crystal  space group  system  theory  remark  result
bare Ru(0001)  -  band of the C-H stretch of CH bonded to two C (one mode per cell) at the reacting site before the step C5H5* + H* → CpH (earlier: CpH dissociates at a bond to H), 1.0 nm² cell  rev-vdW-DF2  such values missed their lab check in r2SCAN+rVV10  harmonic frequency 2959 cm-1
SiO2 on Si3N4  -  Si atom (bonded to 2 O at 1.63 to 1.66 Å, 1 N at 1.72 Å and 1 Si at 2.30 Å; 1.4 Å from the defect's centre; 0.5 Å into the amorphous SiO2 from the interface) at an O vacancy (charge 0; 0.2 Å into the amorphous SiO2 from the interface) in a stack  PBEsol ΔSCF on HSE06 geometries  atoms' shifts narrowly missed their lab check; one small model of the interface; the frozen core made Si's shifts 12% too large in test molecules  Si 2p binding energy shift with respect to the same atom without the defect -0.89 eV; initial-state component of the Si 2p CLS vs. the same atom in the defect-free cell -0.51 eV; final-state component of the Si 2p CLS vs. the same atom in the defect-free cell -0.38 eV
GaP (F-43m) with Ge on 6.25% of the P sites (1.5×10²¹ cm⁻³)  -  periodic array of neutral dopants, at the undoped r2SCAN lattice, no spin-orbit coupling  TASK on r2SCAN geometries  the same calculation in HSE06 missed its lab check  calculated Δ(EC − EV) on doping for the host-like band edges -0.252 eV
first intermediate in the aqueous hydrolysis of the Si-N bond of Si(NH₂)₃-NH₂ (a cluster model of silicon nitride)  -  6 further explicit waters, in pure water, associative path; at this point: adduct  ωB97M-V/SMD//B3LYP-D4  -  Wiberg bond index of the Si–N bond to the leaving group 0.75; partial charge on the central Si from IAO population analysis 1.72 e; leaving N atom charge (IAO) -1.00 e; bond order (Wiberg) of the new Si–O linkage 0.68
rearranged NH₂/NH-functionalized a-Si₃N₄ surface  -  one impact of a neutral 5 eV H atom, incident along the normal, aimed at a point 0.1 Å from the highest Si atom, on a line that passes 0.60 Å from H 0.7 Å above the top and 0.66 Å from N at the top, slab at 0 K  r2SCAN molecular dynamics  one trajectory, not a mean; a learned potential made the glass  maximum depth d_max of H below the topmost host atom (negative above it) 0.42 Å; minimum projectile–H distance along the trajectory 0.82 Å; minimum projectile–N distance along the trajectory 0.89 Å; minimum projectile–Si distance along the trajectory 1.69 Å; maximum recoil energy of any Si target atom 0.11 eV; maximum recoil energy of any N target atom 0.56 eV
wurtzite CdSe (P63mc) with Al on 1.39% of the Cd sites (2.4×10²⁰ cm⁻³)  -  periodic array of neutral dopants, at the undoped r2SCAN+rVV10 lattice, no spin-orbit coupling  TASK on r2SCAN geometries  not checked against measurements  free-electron-to-donor ratio n/ND 1
cubic Rh  Fm3̄m  free-standing 3.08 nm thick (111) film, 14 atomic layers thick, top surface covered by an ordered hydrogen overlayer at 8 atoms nm⁻², T = 300 K, current ∥ [12̄1]  PBEsol on rescaled r2SCAN geometries  not checked against measurements; functionals differ widely on its moments  ballistic conductance per unit width at E − EF = -0.2 eV 70.1 G₀/nm; ballistic conductance per unit width at E − EF = -0.1 eV 69.9 G₀/nm; ballistic conductance per unit width at E − EF = +0.1 eV 67.3 G₀/nm; ballistic conductance per unit width at E − EF = +0.2 eV 68.8 G₀/nm
ZrSiO4  I41/amd  La on Zr's site, charge 0, spin 1/2, about C1 symmetry, nucleus: O with 1 Si at 1.59 Å, 1 Zr at 2.13 Å and 1 La at 2.46 Å, 2.43 Å from the atom with the most spin  DD-PBE0 on HSE06 geometries  the defect's images may have set the spin's place  a_iso(¹⁷O) -4.97 MHz; A_dip(¹⁷O) (A∥ = A_iso + 2A_dip) -15.2 MHz; oxygen-17 quadrupole coupling constant (QCC) 3.48 MHz; spin density integrated over the atom's Voronoi cell 0.083 electrons
ordered Hf₀.₅Zr₀.₅O₂  Pc  fluorine–tungsten complex (F_O–W_Hf), polar orthorhombic phase, Hf and Zr in alternate (001) planes, charge +1, spin 1, on the O site with 2 Hf and 1 Zr at a mean 2.11 Å, about C1 symmetry, nucleus: F with 1 W at 2.14 Å, 1 Hf at 2.29 Å and 1 Zr at 2.31 Å, part of the defect, 2.14 Å from the atom with the most spin  DD-PBE0 on HSE06 geometries  -  isotropic part of the fluorine-19 hyperfine coupling 9.94 MHz; anisotropic hf coupling A_aniso of ¹⁹F (A∥ = A_iso + 2A_aniso) -11.6 MHz; spin density integrated over the atom's Voronoi cell 0.057 electrons
Cl-terminated Ge(111) (one Cl per top Ge) with 0.8 O per nm² adsorbed  -  in-plane supercell area: 1.25 nm2  HSE06//r2SCAN+rVV10  a rebuilt layer, which a real surface needn't reach; r2SCAN+rVV10 missed its lab check on level shifts  valence band maximum of the slab's upper half relative to vacuum -6.48 eV; LUMO energy of the top half of the slab with respect to the vacuum level -5.31 eV
trigonal SnS₂  P3̄m1  1T, uniaxial stress, tensile along [101̄0], other stress components fully relaxed  r2SCAN+rVV10  past the first instability in r2SCAN+rVV10; on a coarse k-mesh that may miss the band edges  band gap at r2SCAN+rVV10's highest stress 0.99 eV
CdF2(111)  -  reaction Cd* + 2 F* + CH3OH(g) → Cd vacancy + CdF(OCH3)(g) + HF(g) at a top Cd atom (originally bonded to 7 F), 1.50 nm² cell  ωB97M-V//r2SCAN+rVV10  r2SCAN+rVV10 missed its lab check on which materials etch  overall energy of reaction per atom etched 5.16 eV
amorphous phase of In-Ga-Zn-O with 3:2:1 cation stoichiometry  -  O atom (bonded to 2 In and 2 Ga; 3.31 Å from the defect) at interstitial H (charge +1; as a hydroxyl; nearest metals Ga at 2.4 Å, Ga at 2.6 Å, Ga at 2.6 Å, In at 2.6 Å and In at 2.9 Å)  LAK on r2SCAN geometries  such values missed their lab check; a learned potential made the glass  ¹⁷O quadrupolar coupling constant C_Q 3.38 MHz
elementary step COOH* → CO₂* + H* on D0₂₃-type ZrAl₃(110) with Al termination  -  -  harmonic transition-state theory on r2SCAN+rVV10//rev-vdW-DF2  the same calculation in rev-vdW-DF2 missed its lab check on barriers  base-10 logarithm of the forward reaction rate constant in s⁻¹ at 200 °C 0.5; base-10 logarithm of the forward reaction rate constant in s⁻¹ at 300 °C 2.7; base-10 logarithm of the forward reaction rate constant in s⁻¹ at 400 °C 4.2; log10 kb (s⁻¹ per site, unit coverages) at 300 °C 1.1
amorphous Ga-Zn oxide (Ga:Zn = 1:5)  -  Zn atom (bonded to 4 O; 3.33 Å from the defect) at an O vacancy holding two H (charge +2; as one H on metal and a hydroxyl; the missing O was bonded to 2 Ga and 1 Zn; nearest metals Ga at 1.7 Å, Zn at 2.0 Å, Ga at 2.9 Å, Zn at 3.0 Å and Ga at 3.3 Å)  r2SCAN  not checked against measurements; a learned potential made the glass; without the cell's charged background, about 0.2 eV higher per unit of positive charge; with the core hole its sign may differ  initial-state zinc 1s core-electron binding energy minus its mean value in the film without defects 0.18 eV; initial-state ΔBE(Zn 1s) vs. the same atom without the defect 0.05 eV
Nb_5 on α-cristobalite SiO₂(101) with 4.9 F/nm²  -  lowest-energy geometry found, no chemical reaction with the support  PBEsol  the same calculation in r2SCAN+rVV10 missed its lab check; rests on an intact structure that is metastable against reacting with the surface; the program warned about an electronic state  per-atom atomization energy of the supported cluster, to free atoms and the bare surface 4.79 eV
a-Ta₂O₅ with OH coverage of 4.7 nm⁻²  -  Cl atom (in Cl3Ti; bonded to Ti; accepting an H bond from O; one of 3 alike) of the adsorbed product of the step O-H* + TiCl4 → O-TiCl3* + HCl, adsorbate coverage of 0.79 per nm²  r2SCAN on r2SCAN+rVV10 geometries  one small patch, and a learned potential made the glass; the surface is metastable, as it has a lower form; the product may have lower forms  Bader charge on Cl in the ground state -0.58 e; atoms-in-molecules (AIM) charge on Cl with the core vacancy present and its charge counted 0.07 e; ΔN_Bader of the adsorbate (core-hole state minus ground state, overestimates charge transfer) 0.23; range of initial-state Cl 2p3/2 core-level shifts among like atoms (max − min) 0.45 eV
Al(N(CH₃)₂)3* + CoCl₂* → Al(N(CH₃)₂)3Cl* + CoCl* on the Al/Co-terminated CoAl(110) surface  -  -  harmonic transition-state theory on optB88-vdW//rev-vdW-DF2  the same calculation in rev-vdW-DF2 missed its lab check on barriers; the program warned about an electronic state; the barrier may be far too high, as the path may not begin at the reactant's lowest pose  200 °C forward rate constant per site at unit coverages, log10(k/s⁻¹) 3.0; 300 °C forward rate constant per site at unit coverages, log10(k/s⁻¹) 4.7; 400 °C forward rate constant per site at unit coverages, log10(k/s⁻¹) 5.8; log10 kb (s⁻¹ per site, unit coverages) at 300 °C 6.5
the reaction CFO* → CO* + F* on Ir(100)  -  -  RPBE//rev-vdW-DF2  not checked against measurements  ΔrE for separately adsorbed species -0.81 eV
clean GaN(101̄0)  -  C atom (in C4H10AlO; bonded to 3 H and Al) of reacted AlMe2(OiPr) (split into C4H10AlO (on Ga and N) and CH3 (on Ga)), adsorbate coverage of 1.01 per nm²  r2SCAN ΔSCF on r2SCAN+rVV10 geometries  its lab check passed, but had no case like this; other products may be lower  EB(C 1s) (adsorbate-free surface E_vac = 0, calibrated to one experimental line) 288.77 eV
one arsenic atom incorporated on the silicon sublattice of CoSi₂ at 3.8 Å below the Co/Si-terminated (110) face  -  -  RPBE on rescaled rev-vdW-DF2 geometries  the same calculation in rev-vdW-DF2 missed its lab check on pure metals  energy change on replacing one silicon atom with arsenic drawn from gaseous AsH₃ less 3/2 H₂, the removed atom going to solid silicon 0.47 eV
amorphous In-Ga oxide (In:Ga = 3:1)  -  In atom (bonded to 5 O; 3.51 Å from the defect) at an O vacancy holding two H (charge +2; as one H on metal and a hydroxyl; the missing O was bonded to 2 In and 2 Ga; nearest metals Ga at 1.8 Å, In at 2.4 Å, Ga at 2.4 Å, In at 2.4 Å and Ga at 3.4 Å)  r2SCAN  such values missed their lab check, which had only other elements; a learned potential made the glass  ¹¹⁵In nuclear quadrupole coupling constant (C_Q) -244 MHz; electric field gradient asymmetry parameter 0.87
gaseous BH(NMe3)  -  name: hydrido(trimethylamine)boron  binary-encounter-Bethe (BEB) theory on G0W0 levels//ωB97X-D3(BJ)  not checked against measurements; a ground state's spin is unsure  electron energy at the peak of the ionisation cross section 68 eV
bare rutile GeO2(110)  -  etch step CF3I(g) → CF3 (on 1 O) + I (on 1 Ge) (CF3I breaking its C-I bond), 1.07 nm² cell  RPBE//r2SCAN+rVV10  not checked against measurements; sensitive to the slab's thickness  reactant adsorption energy (negative if bound) 0.14 eV; reaction energy ΔEr (product relative to isolated reactants) -0.36 eV